{"formula": "wurtzite ZnO with Y on 8.33% of the cation sites and compensating vacancies on 4.17% of the cation sites", "case": "stress-free, one quasi-random Zn42Y4O48 cell", "xc": "r2SCAN+rVV10", "remark": "not checked against measurements", "a-axis length [angstrom]": 3.232, "c-axis lattice constant [angstrom]": 5.233}
{"formula": "TiO2 (anatase)", "case": "C2/m phase under -2% (101) epitaxial strain, crystallographic axes of ideal anatase", "xc": "GGA-PBEsol", "remark": "not checked against measurements", "unit-cell dimension a [angstrom]": 3.815, "b lattice parameter [angstrom]": 3.694, "c lattice parameter [angstrom]": 9.463, "formula unit volume Vfu [Å^3]": 33.31, "largest cell-angle deviation Δθ_max from 90° [deg]": 2.2}
{"formula": "polar orthorhombic (Pca21) HfO2 with La on 18.8% of the cation sites and compensating vacancies on 4.69% of the O sites", "case": "stress-free, one quasi-random Hf26La6O61 cell", "xc": "DFT-LDA", "remark": "not checked against measurements; the polar phase is strongly distorted", "a-axis length [angstrom]": 5.212, "unit-cell parameter b [angstrom]": 5.120, "c-axis lattice constant [angstrom]": 5.119}
{"formula": "Al-doped rutile TiO2 with 2 Al replacing Ti and 1 O vacancy per 8 formula units", "case": "most energetically favorable configuration examined, (001) film with -1% biaxial misfit strain, symmetry Cm, ideal rutile parent-cell axes a ≤ b", "xc": "r2SCAN+rVV10", "remark": "not checked against measurements", "unit-cell dimension a [angstrom]": 4.489, "b lattice parameter [angstrom]": 4.489, "c lattice parameter [angstrom]": 2.974, "formula unit volume Vfu [Å^3]": 29.95, "largest cell-angle deviation Δθ_max from 90° [deg]": 1.7}
{"formula": "wurtzite GaN co-doped with Ca (8.33% of cation sites) and Ti (8.33% of cation sites)", "case": "(0001) film, -2% epitaxial strain, one Ga40Ca4Ti4N48 SQS supercell", "xc": "r2SCAN meta-GGA", "remark": "not checked against measurements", "a-axis length [angstrom]": 3.181, "c-axis lattice constant [angstrom]": 5.288}
{"formula": "rock salt AlN with Si on 18.8% of the cation sites and compensating vacancies on 6.25% of the cation sites", "case": "stress-free, one quasi-random Al36Si9N48 cell", "xc": "r2SCAN+rVV10", "remark": "not checked against measurements", "a-axis length [angstrom]": 4.005}
{"formula": "wurtzite AlN co-doped with Mg (16.7% of cation sites) and Ti (16.7% of cation sites)", "case": "(0001) film, -2% epitaxial strain, one Al32Mg8Ti8N48 SQS supercell", "xc": "r2SCAN+rVV10", "remark": "not checked against measurements", "a-axis length [angstrom]": 3.122, "c-axis lattice constant [angstrom]": 5.092}
{"formula": "layered hexagonal GaN co-doped with 8.33 cat% Zn and 8.33 cat% Zr, held flat", "case": "zero stress, one Ga40Zn4Zr4N48 special quasirandom structure (SQS)", "xc": "DFT-LDA", "remark": "not checked against measurements", "a-axis length [angstrom]": 3.320, "c-axis lattice constant [angstrom]": 4.684}